Calculated properties

Compound, System, Functional, Remark, Result
reaction SiH3CH3* → CH3* + SiH3* on Ru/Si-terminated CsCl-type RuSi(110) precovered with 2.1 tmm per nm², "0.97 nm² cell, tmm: trimethylenemethane", rev-vdW-DF2, this method missed its lab check on clean surfaces' barriers; it may split as it lands; the surface itself rearranges, activation energy from the adsorbed reactant 2.08 eV
a-HfO2 surface with an areal OH density of 6.7 × 10¹⁴ cm⁻², "reaction O-ZrCl3* + H2O → O-ZrCl2(OH)* + HCl (co-reactant's ligand exchange; following O-H* + ZrCl4 → O-ZrCl3* + HCl; the grafted Zr is bonded to one O and one OH of the surface), slab area 1.19 nm² per cell", HSE06-D3(BJ)//r2SCAN+rVV10, not checked against measurements; one patch of a glass that a learned potential made, "reaction energy from separated reactants to separated products 0.46 eV; ΔE_rxn (separated reactants → separated products, best site found) 0.12 eV; net energy change for adsorption plus surface reaction, starting from separated reactants and excluding product desorption 0.02 eV; ΔE_des (gaseous product) 0.44 eV"
acidic hydrolysis of Si(OH)2F-OH at the Si-O bond by H3O⁺ in aqueous solution, "extra explicit waters: 3, etchant: 1 M, mechanism: associative", ωB97M-V/C-PCM//B3LYP-D4, "this method missed its lab check; probably too high, as the hydronium must stay beside the bond", "Gibbs free energy of association of the separated reactants into the reactant complex at 25 °C 35.4 kJ mol⁻¹; relative Gibbs energy of intermediate 1 (adduct, 25 °C, separated reactants = 0) 75.2 kJ mol⁻¹; free energy of intermediate 2 (an adduct) with respect to the isolated reactants at 25 °C 63.0 kJ mol⁻¹; ΔG(separated reactants → adduct IM3) at 25 °C 74.5 kJ mol⁻¹; ΔG(isolated reactants → Si–O cleavage TS4) at 25 °C 66.4 kJ mol⁻¹; ΔG of the product complex vs. separated reactants (25 °C) 33.0 kJ mol⁻¹"
"hydroxylated α-Al2O3(0001), with 15.3 bridging OH per nm²", "reaction O-AlH2(NEtMe2)* + H2O → O-AlH(OH)(NEtMe2)* + H2 (co-reactant's ligand exchange; following O-H* + AlH3(NEtMe2) → O-AlH2(NEtMe2)* + H2; the grafted Al is bonded to one O and one OH of the surface), 1.37 nm² cell", transition-state theory on rev-vdW-DF2//r2SCAN+rVV10, r2SCAN+rVV10 missed its lab check on barriers; other bonds change too, "log10 k (s⁻¹) for barrier crossing from the adsorbed state, 400 °C 10.0"